[rVV10] S2 Ta1 Te2 W1 in P6̄m2, #187, Nb on the Ta site, dopant: Nb, 25% (remark: doubtful: the cell isn't fully relaxed): DOS near EF (about ±0.4 eV) = 0.666 states/eV per atom
[vdW-DF2] Ag3 Al4 in R3, #146, neutral Al on the Ag site, 28-atom simulation cell: DOS near EF (about ±0.4 eV) = 0.335 states/eV per atom